the strontium titanium niobium oxide Sr2TiNbO6 [Fm-3m] was studied in revPBE (remark: doubtful: it includes the strain energy of another functional's geometry), where its enthalpy of mixing ΔH_mix from the Pm-3m end members SrNbO3 and SrTiO3 equals -20.62 meV per atom.